Formula, Space group, System, Functional, Result
BiZnO₃, "R3, rhombohedral", temperature: 300, Boltzmann equation in the hybrid HSE06, HSE06 mean relative line width of the phonon modes at room temperature from the Peierls-Boltzmann equation 8.20 %
BaFeTeO6, C2, temperature: 300, Boltzmann equation in the hybrid HSE06, "HSE06 mean relative line width of the phonon modes at room temperature from the Peierls-Boltzmann equation 1.60 %; proportion of lattice thermal conductivity due to interband phonon tunnelling at room temperature (Boltzmann transport, HSE06) 3.55 %"
HgZnSn2As4, I-4, temperature: 300, Boltzmann equation in the hybrid HSE06+D3, "HSE06 mean relative line width of the phonon modes at room temperature from the Peierls-Boltzmann equation 1.13 %; proportion of lattice thermal conductivity due to interband phonon tunnelling at room temperature (Boltzmann transport, HSE06) 1.47 %"